First-principles data

NiAs-type titanium monoselenide (space group P6_3/mmc) by r²SCAN+SOC => density of electronic states g(E) within roughly 0.2 eV on either side of the Fermi level 0.619 states/eV per atom, Fermi velocity averaged over the Fermi surface 2.364 10⁵ m/s
SnLu2O (space group P4/nmm) by HSE06 => density of electronic states g(E) within roughly 0.2 eV on either side of the Fermi level 0.092 states/eV per atom
NiPtCuAl3 (space group Pmm2), at 7.5 GPa by LAK => density of electronic states g(E) within roughly 0.2 eV on either side of the Fermi level 0.395 states/eV per atom
GaNiTa (space group P-62m), (0001)-plane biaxial strain: +2% by PBEsol => density of electronic states g(E) within roughly 0.2 eV on either side of the Fermi level 0.539 states/eV per atom, elastic strain energy 7.113 meV atom⁻¹, average in-plane stress (σxx + σyy)/2 (tensile > 0) 3.736 GPa